Calculated properties

formula & case & theory & remark & segregation energy from the film's middle (negative if favorable) [eV per Al] \\
\hline
free-standing HfO2 slab (parent phase: polar orthorhombic Pca21, orientation: (001), cation layers: 6) & P along [001], 1×2 supercell, 2 each of OH⁻ on the (+) polar surface and H⁺ on the (−) polar surface, Hf-site doping with 2 Al plus 1 O vacancy per 52 Å² supercell, Al in cation layer 1 counted from the (−) surface & r²SCAN on r²SCAN+rVV10 geometries & the same calculation in r2SCAN+rVV10 missed its lab check; the doped film is only metastable with the dopants in the middle & -0.986 \\
vacuum-separated ZrO2 (101) slab containing 6 cation planes and constructed from the tetragonal structure (space group P42/nmc) & indexed on a 3.6 × 3.6 × 5.2 Å cell, bare, doped with 1 Al for Zr and 1 interstitial H per 45 Å² cell, dopants in the second cation layer & PBEsol on r²SCAN+rVV10 geometries & the same calculation in r2SCAN+rVV10 missed its lab check; the doped film is only metastable with the dopants in the middle & -0.492 \\